First-principles data

With r2SCAN, we obtain for Ir2ZnSn2 in Immm, #71 a Drude plasma energy ħΩ_p of 5.38 eV, a square root of the mean-square Fermi velocity of 7.11 ×10⁵ m/s, a ρ_0 × λ of 12.7 ×10⁻¹⁶ Ω m², a lowest plasma frequency ω_p of 4.78 eV, a largest principal plasma frequency of 6.18 eV and a resistivity × MFP along the best axis of 10.2 ×10⁻¹⁶ Ω m².
Calculations on CaPd6Sn6 in Immm, #71 with r2SCAN yield a Drude plasma energy ħΩ_p of 3.42 eV, a square root of the mean-square Fermi velocity of 4.49 ×10⁵ m/s, a ρ_0 × λ of 21.3 ×10⁻¹⁶ Ω m², a lowest plasma frequency ω_p of 2.48 eV, a largest principal plasma frequency of 4.70 eV and a resistivity × MFP along the best axis of 12.1 ×10⁻¹⁶ Ω m².
Calculations on FeGaAl in I4mm, #107 with r2SCAN yield a Drude plasma energy ħΩ_p of 0.97 eV, a square root of the mean-square Fermi velocity of 4.01 ×10⁵ m/s, a ρ_0 × λ of 232 ×10⁻¹⁶ Ω m², a lowest plasma frequency ω_p of 0.81 eV, a largest principal plasma frequency of 1.04 eV and a resistivity × MFP along the best axis of 217 ×10⁻¹⁶ Ω m².
Calculations on ErPd2In in Fm-3m with r2SCAN yield a Drude plasma energy ħΩ_p of 6.17 eV, a square root of the mean-square Fermi velocity of 7.69 ×10⁵ m/s and a ρ_0 × λ of 10.2 ×10⁻¹⁶ Ω m².
Calculations on Sc2Pt6B in R-3m, #166 with r2SCAN yield a Drude plasma energy ħΩ_p of 3.39 eV, a square root of the mean-square Fermi velocity of 4.43 ×10⁵ m/s, a ρ_0 × λ of 21.1 ×10⁻¹⁶ Ω m², a lowest plasma frequency ω_p of 2.71 eV, a largest principal plasma frequency of 4.45 eV and a resistivity × MFP along the best axis of 12.6 ×10⁻¹⁶ Ω m².
With r2SCAN, we obtain for ScAg2Al in P6_3/mmc, #194 a Drude plasma energy ħΩ_p of 4.33 eV, a square root of the mean-square Fermi velocity of 4.88 ×10⁵ m/s, a ρ_0 × λ of 13.9 ×10⁻¹⁶ Ω m², a lowest plasma frequency ω_p of 3.46 eV, a largest principal plasma frequency of 4.70 eV and a resistivity × MFP along the best axis of 12.4 ×10⁻¹⁶ Ω m².
Calculations on Ti5Sn2 in C2/m, #12 with r2SCAN yield a Drude plasma energy ħΩ_p of 1.55 eV, a square root of the mean-square Fermi velocity of 1.46 ×10⁵ m/s, a ρ_0 × λ of 34.0 ×10⁻¹⁶ Ω m², a lowest plasma frequency ω_p of 1.43 eV, a largest principal plasma frequency of 1.67 eV and a resistivity × MFP along the best axis of 30.7 ×10⁻¹⁶ Ω m².
Calculations on NiPdNbTe3 in P2_1/m, #11 with r2SCAN+rVV10 yield a Drude plasma energy ħΩ_p of 2.09 eV, a square root of the mean-square Fermi velocity of 2.97 ×10⁵ m/s, a ρ_0 × λ of 36.5 ×10⁻¹⁶ Ω m², a lowest plasma frequency ω_p of 0.96 eV, a largest principal plasma frequency of 3.04 eV and a resistivity × MFP along the best axis of 18.0 ×10⁻¹⁶ Ω m².